* InGa2AlAs4 (space group P-42m): DFT (r2SCAN) elastic Debye temperature θ_D 324.8 K
* Li2CuAsS4 (space group Pc): PET-MAD-S 1.6 (machine-learned potential) Voigt–Reuss–Hill shear modulus 19.34 GPa, Young's modulus (Voigt–Reuss–Hill average) 50.42 GPa, Hill-averaged Poisson ratio 0.304, isotropic aggregate V_P 4.817 km s⁻¹, shear sound speed (polycrystalline) 2.558 km s⁻¹, elastic Debye temperature θ_D 315.1 K
* MgSnCSe (space group Pmm2): DFT (r2SCAN) theoretical energy gap 0.61 eV
* FeCo2Si (space group P4/mmm): PBEsol+DMFT largest long-lived d-shell local moment in the paramagnetic state 2.353 μ_B, largest equal-time local magnetic moment of any d shell 2.606 μ_B
* CaIn2Sb (space group P4/mmm), P = 4.5 GPa: hybrid DFT (HSE06) DOS near E_F (about ±0.2 eV) 0.440 states/eV per atom
* Ba2BiBr (space group R-3m): DFT (PBEsol) atomic volume 41.2 Å^3/atom
* TaWSi2 (space group R-3m): rVV10 DOS near E_F (about ±0.2 eV) 0.735 states/eV per atom, mean magnitude of the group velocity on the Fermi surface 4.600 10⁵ m/s
* Lu3TiSn2N2 (space group P3m1): hybrid DFT (HSE06) formation energy per atom -1.14 eV/atom